Computed values

Formula & Symmetry & Theory & Spectral width of the hyperbolic regime [eV] & ⟨ε2^inter⟩ (800–2500 nm) \\
\hline
La2Pt4Zn3Sn & P-4m2 & r²SCAN & 0.00 & 45 \\
tetragonal Ir2Y2Ca & P4/mbm, #127 & r²SCAN & 0.00 & 37 \\
orthorhombic Au3PtY4 & Pmm2, #25 & r²SCAN & 0.00 & 40 \\
Y3Rh4In7 & C2/m & r²SCAN & 0.00 & 44 \\
monoclinic Ga2Cu2Mg7 & C2/m, #12 & r²SCAN & 0.00 & 75 \\
rhombohedral ZrHf2Sc2 & R-3m, #166 & r²SCAN & 0.00 & 43 \\
orthorhombic NiYC2 & Amm2, #38 & r²SCAN & 0.68 & 6.2 \\
KCaReH9 & Pnma & r²SCAN & 0.16 & 3.8 \\
La2Au4Al3Sn & P-4m2 & r²SCAN & 0.00 & 23 \\
Ca3Ag2In & Cmmm & r²SCAN & 0.00 & 39 \\
tetragonal RhNiCaAs2 & P4/nmm, #129 & r²SCAN & 0.00 & 32 \\
tetragonal ZnMgCa & P4/nmm, #129 & r²SCAN & 0.00 & 30 \\